Calculated properties

r²SCAN+rVV10 predicts that an inhibitor layer of butanethiol (bound by BuSH + OH* → C4H9S* + H2O) on a-InGaZnO4 (6.9 OH/nm²) (lateral cell area: 1.16 nm²) (remark: this method missed its lab check on layers' densities and losses; one patch of a glass that a learned potential made; the slab has a lower form) has a maximum coverage before sites run out or added molecules gain over 1.0 eV less than the first of 5.2 molecules per nm².

RPA@PBEsol//r²SCAN+rVV10 gives CH4-adsorbed α-quartz SiO2 (0001) surface, 9.7 geminal silanol groups/nm² (adsorbed as the whole molecule, 0.70 per square nanometre) (remark: the same calculation in CCSD(T)-corrected RPA+rSE missed its lab check) an E_ads (negative for stable adsorption) of -0.08 eV.